Computed values

ScP3N6 (space group P21), no spin; r²SCAN+rVV10; formation energy: -1.0 eV/atom
NO$_{2}$(2-1-13) surface (space group R-3, No. 148); r²SCAN+rVV10 (remark: perhaps lowered by a distortion); surface energy γ: 0.2 J/m²
NbO(AsO$_{4}$) (space group P4/n, No. 85); hybrid DFT (HSE06); calculated minimum direct band gap: 5.35 eV; density ρ: 4.55 g cm⁻³; E$_{hull}$ (compound itself excluded from the hull): 16 meV/atom
monoclinic Mo$_{9}$O$_{26}$ (space group P2/c, No. 13); r²SCAN+U; rigidity modulus: 50 GPa; Young's modulus E: 128 GPa